DFT results

With DFT (PBEsol), we obtain for scheelite-type YVO4 (I41/a, #88) an elastic constant C44 of 58.33 GPa, a highest zone-centre vibration of the computed cell of 830.1 cm⁻¹, a Poisson's ratio (Hill average) of 0.326, a longitudinal speed of sound in a polycrystal of 6.957 km/s, a transverse speed of sound in a polycrystal of 3.535 km/s and an elastic Debye temperature of 520.6 K. In experiments on YVO4 (I41/amd), the Poisson's ratio is 0.33 (single crystal, Nd-doped).
Calculations on Ba2Mg2As2O (P63/mmc) with r2SCAN meta-GGA yield a density of 4.645 g/cm³, a mean distance to the nearest neighbour of 2.496 Å, a lattice constant a of 4.545 Å, a lattice constant c of 19.55 Å and a mean distance from the As site to its 3 nearest neighbours of 2.723 Å.
Calculations on IrRhZnSn (F-43m, #216) with AM05 yield a formation energy of -0.33 eV per atom.
Calculations on Be2TeS (P2/m, #10) with mBEEF (remark: doubtful: it includes the strain energy of another functional's geometry) yield an energy of mixing from BeTe and BeS in the R-3m structure of 42.70 meV/atom.